Simulation summary

formula & space group & system & functional & result \\
\hline
Mg$_4$Au$_2$In & R$\bar{3}$m & - & HISS & near-Fermi-level density of states (DOS, window half-width ≈ 0.2 eV) 0.295 states/eV per atom \\
La4BiAs2Se & P2/m & neutral As vacancy (site 1 of 2), 32-atom cell, from the pure elements & DFT-r2SCAN & E$_f$ 4.5 eV \\